## In2O3 with an amorphous structure, In atom (bonded to 6 O; 3.93 Å from the defect) at an O vacancy holding two H (charge 0; as two H on metals; the missing O was bonded to 4 In; nearest metals In at 2.0 Å, In at 2.1 Å, In at 2.9 Å, In at 3.2 Å and In at 3.6 Å)
DFT-r2SCAN results
remark: such values missed their lab check, which had only other elements; a learned potential made the glass; the structure isn't a minimum in HSE06
quadrupole coupling C_Q of ¹¹⁵In: -184 MHz
field-gradient asymmetry η: 0.23

## amorphous InGaZnO4 (cooled at 270 K/ps), In atom (bonded to 5 O and 1 H; to 5 O without the defect; 2.34 Å from the defect) at interstitial H (charge -1; as H on metal; nearest metals Ga at 1.7 Å, In at 2.3 Å, Ga at 2.5 Å, Ga at 2.6 Å and Zn at 3.1 Å)
DFT-r2SCAN results
remark: such values missed their lab check, which had only other elements; a learned potential made the glass; usually not the lowest form at this charge
quadrupole coupling C_Q of ¹¹⁵In: -115 MHz
field-gradient asymmetry η: 0.78

## amorphous In-Ga-O with In:Ga = 1:1, In atom (bonded to 4 O at 2.01 to 2.12 Å), defect-free quenched configuration #4
DFT-r2SCAN results
remark: such values missed their lab check, which had only other elements; a learned potential made the glass
quadrupole coupling C_Q of ¹¹⁵In: -318 MHz
field-gradient asymmetry η: 0.86

## amorphous multicomponent oxide with In, Ga and Zn cations in a mole ratio of 3:1:2, In atom (bonded to 5 O; 2.97 Å from the defect) at interstitial H (charge -1; as H on metal; nearest metals In at 1.7 Å, Ga at 2.9 Å, In at 3.0 Å, In at 3.4 Å and In at 3.4 Å)
HSE06 on r2SCAN geometries results
remark: such values missed their lab check, which had only other elements; a learned potential made the glass; usually not the lowest form at this charge
quadrupole coupling C_Q of ¹¹⁵In: -223 MHz

## amorphous multicomponent oxide with In, Ga and Zn cations in a mole ratio of 4:1:1, In atom (bonded to 6 O at 2.11 to 2.45 Å), defect-free quenched configuration #3
r2SCAN with semicore states results
remark: such values missed their lab check, which had only other elements; a learned potential made the glass
quadrupole coupling C_Q of ¹¹⁵In: 303 MHz

## amorphous In-Ga-O with In:Ga = 3:1, In atom (bonded to 6 O; 3.86 Å from the defect) at an O vacancy holding two H (charge 0; as two H on metals; the missing O was bonded to 3 In; nearest metals In at 1.9 Å, In at 2.1 Å, In at 2.1 Å, In at 3.7 Å and In at 3.7 Å)
DFT-r2SCAN results
remark: such values missed their lab check, which had only other elements; a learned potential made the glass
quadrupole coupling C_Q of ¹¹⁵In: -162 MHz
field-gradient asymmetry η: 0.42